Calculated properties

Task: estimate the PET-MAD scaled to r2SCAN, in a cluster expansion on structures that the potential relaxed and DFT didn't result for rhombohedral Ti$_{5}$Ru$_{6}$Sb$_{3}$ [R3m] (pair: Sb Ti).
Answer: fractional antisite occupancy at 1000 K from a cluster expansion fitted to a machine-learning interatomic potential and scaled to DFT 0.3 % and E$_{ord}$ (MLIP-CE, scaled to DFT) 203 meV/atom